First-principles data

rev-vdW-DF2 predicts that the reaction cyclo[C(CH2CH3)(SiH)CHCHCHCH]* → (EtCp)* + SiH* on Ru/Si-terminated CsCl-type RuSi(110) (remark: not checked against measurements) has a reaction energy (each species adsorbed separately) of 0.26 eV.
r²SCAN ΔSCF predicts that the O_N–Si_N pair in beta-silicon nitride (charge 0, on the N site with 3 Si at 1.73 to 1.74 Å, atom: Si with 4 Si at 2.15 to 2.75 Å, 1 N at 2.77 Å and 1 O at 2.78 Å, part of the defect) (remark: such values missed their lab check; the frozen core may make Si's shifts 10 to 20% too large) has a core-level Si 2p binding-energy shift (relative to the perfect crystal) of -4.46 eV, an initial-state part of the Si 2p shift (relative to the perfect crystal) of -3.69 eV and a final-state (screening) part of the Si 2p shift (relative to the perfect crystal) of -0.77 eV.